DFT results

GFN1-xTB (tight binding) predicts that trigonal GaAl2As3 (P3m1) (+1% equibiaxial strain in (11-20)) has a strain energy per atom of 1.629 meV per atom and an average in-plane stress (σ_xx + σ_yy)/2 (tensile > 0) of 1.158 GPa.

EAM (force field) predicts that Pt2NiAg2Cu7 (Pmmm) (-3.6% biaxial strain in the (001) plane) has a strain energy per atom of 13.63 meV per atom and an average in-plane stress (σ_xx + σ_yy)/2 (tensile > 0) of -5.350 GPa.

PBEsol gives tetragonal lithium orthoantimonate (Li3SbO4) (I4/mmm) (+1.6% equibiaxial strain in (001)) a strain energy per atom of 4.227 meV per atom and an average in-plane stress (σ_xx + σ_yy)/2 (tensile > 0) of 4.799 GPa.

PBEsol predicts that monoclinic ordered PbZr0.6Ti0.4O3 (Cm) (+2% [100] uniaxial strain) has a strain energy per atom of 1.192 meV per atom and a uniaxial stress (tension positive) of 1.233 GPa.

GFN1-xTB (tight binding) predicts that Ga5AlP6 (Cm) (-3% uniaxial strain along [010]) has a strain energy per atom of 6.863 meV per atom and a uniaxial stress (tension positive) of -3.369 GPa.

PBE gives mu-Nb6Fe7 (R-3m) (+2% biaxial strain in the (0001) plane, other dimensions held) (remark: doubtful) a strain energy per atom of 13.88 meV per atom.

LDA predicts that tetragonal Sr2TiSnO6 (I4/m) (+0.75% [001] uniaxial strain) has a strain energy per atom of 0.570 meV per atom and a uniaxial stress (tension positive) of 1.964 GPa.

AM05 gives tetragonal Cd2ZnS3 (I-4m2) (under biaxial strain of +3% in the (001) plane, other dimensions fixed) a strain energy per atom of 15.81 meV per atom and an average in-plane stress (σ_xx + σ_yy)/2 (tensile > 0) of 3.400 GPa.

PET-OMAD-S (machine-learned potential) predicts that HfN (P63/mmc) (+1.2% uniaxial strain along [0001]) has a strain energy per atom of 1.964 meV per atom and a uniaxial stress (tension positive) of 4.569 GPa.

MACE-MPA-0 (machine-learned potential) gives orthorhombic CsPbIClBr (Pmmm) (under +3% shear between [010] and [100]) a strain energy per atom of 0.789 meV per atom and a tangential stress of 0.189 GPa.

PET-OMAD-S (machine-learned potential) gives monoclinic Ir2B3 (C2/m) (-0.75% [001] uniaxial strain) a strain energy per atom of 0.507 meV per atom and a uniaxial stress (tension positive) of -2.150 GPa.

PBEsol gives rhombohedral SrMgSe2 (R-3m) (-1.5% equibiaxial strain in (0001)) a strain energy per atom of 3.629 meV per atom and an average in-plane stress (σ_xx + σ_yy)/2 (tensile > 0) of -1.559 GPa.

LDA predicts that monoclinic SnPtS4 (P2/m) (+1% equibiaxial strain in (100)) (remark: doubtful: it includes the strain energy of another functional's geometry) has a strain energy per atom of 4.797 meV per atom.

PET-OMat-S (machine-learned potential) gives rhombohedral RuCo4Si10 (R-3m) (+3% [0001] uniaxial strain) a strain energy per atom of 5.252 meV per atom and a uniaxial stress (tension positive) of 3.980 GPa.

r²SCAN predicts that rhombohedral ordered In1.5Al0.5O3 (R3) (+0.5% equibiaxial strain in (11-20)) has a strain energy per atom of 0.384 meV per atom and an average in-plane stress (σ_xx + σ_yy)/2 (tensile > 0) of 1.398 GPa.

PET-MAD-S 1.6 (machine-learned potential) gives SnGe5N8 (Pm) (-3.6% biaxial strain in the (001) plane) a strain energy per atom of 31.53 meV per atom and an average in-plane stress (σ_xx + σ_yy)/2 (tensile > 0) of -11.30 GPa.

vdW-DF gives tetragonal AgO4I (I-42m) (+2% equibiaxial strain in (001)) a strain energy per atom of 2.635 meV per atom and an average in-plane stress (σ_xx + σ_yy)/2 (tensile > 0) of 1.010 GPa.

MACE-MPA-0 (machine-learned potential) gives CsRbSnBr2Cl4 (I-4m2) (+4.5% shear strain between [100] and [001]) a strain energy per atom of 1.227 meV per atom and a tangential stress of 0.251 GPa.

EAM (force field) gives W5Mo2 (C2/m) (-0.8% biaxial strain in the (010) plane) a strain energy per atom of 3.432 meV per atom and an average in-plane stress (σ_xx + σ_yy)/2 (tensile > 0) of -4.396 GPa.

revPBE+D3(BJ) predicts that beta-tin nitride (P63/m) (-2% equibiaxial strain in (0001)) has a strain energy per atom of 8.422 meV per atom and an average in-plane stress (σ_xx + σ_yy)/2 (tensile > 0) of -4.043 GPa.

PET-OMAD-S (machine-learned potential) gives rhombohedral Hf5CN4 (R-3m) (under biaxial strain of +3% in the (0001) plane, other dimensions fixed) a strain energy per atom of 36.19 meV per atom and an average in-plane stress (σ_xx + σ_yy)/2 (tensile > 0) of 15.70 GPa.

r²SCAN predicts that monoclinic CdSbS2Br (C2/m) (uniaxially strained by +3% along [100], zero transverse strain) has a strain energy per atom of 3.395 meV per atom and a uniaxial stress (tension positive) of 1.388 GPa.

PET-MAD-S 1.6 (machine-learned potential) gives trigonal Zn2AsBr (P3m1) (+3% equibiaxial strain in (11-20)) a strain energy per atom of 7.221 meV per atom and an average in-plane stress (σ_xx + σ_yy)/2 (tensile > 0) of 1.351 GPa.

r²SCAN+D3(BJ) gives trigonal MoSnSi (P3212) (-2% equibiaxial strain in (0001)) a strain energy per atom of 14.20 meV per atom and an average in-plane stress (σ_xx + σ_yy)/2 (tensile > 0) of -7.380 GPa.

CHGNet 0.3.0 (machine-learned potential) predicts that cubic MnRh2O4 (Fd-3m) (under biaxial strain of +2.4% in the (001) plane, other dimensions fixed) has a strain energy per atom of 10.42 meV per atom and an average in-plane stress (σ_xx + σ_yy)/2 (tensile > 0) of 5.954 GPa.

WC predicts that a sheet of HfSSe (+1% biaxial strain in its plane) has a strain energy per atom of 2.340 meV per atom and an avg. in-plane σ_2D (tension > 0) of 0.938 N/m.

PBE predicts that In2S3 (R-3c) (+2% biaxial strain in the (10-10) plane) has a strain energy per atom of 5.367 meV per atom and an average in-plane stress (σ_xx + σ_yy)/2 (tensile > 0) of 1.953 GPa.

PBEsol predicts that WMoO6 (P4cc) (-0.5% biaxial strain in the (001) plane) has a strain energy per atom of 0.596 meV per atom and an average in-plane stress (σ_xx + σ_yy)/2 (tensile > 0) of -0.787 GPa.

r²SCAN predicts that CaSrNF (R3m) (-0.5% biaxial strain in the (0001) plane) has a strain energy per atom of 0.520 meV per atom and an average in-plane stress (σ_xx + σ_yy)/2 (tensile > 0) of -0.800 GPa.

GFN1-xTB (tight binding) gives cubic titanium dioxide (TiO2) (Fd-3m) (+3% equibiaxial strain in (001)) a strain energy per atom of 6.586 meV per atom and an average in-plane stress (σ_xx + σ_yy)/2 (tensile > 0) of 1.658 GPa.

PBEsol gives monoclinic ScCu3In2O6 (C2/m) (-1.2% equibiaxial strain in (001)) a strain energy per atom of 2.572 meV per atom and an average in-plane stress (σ_xx + σ_yy)/2 (tensile > 0) of -2.347 GPa.

PET-OMat-S (machine-learned potential) predicts that TiMoN (I-4m2) (+1.6% biaxial strain in the (001) plane, other dimensions held) has a strain energy per atom of 10.46 meV per atom and an average in-plane stress (σ_xx + σ_yy)/2 (tensile > 0) of 8.055 GPa.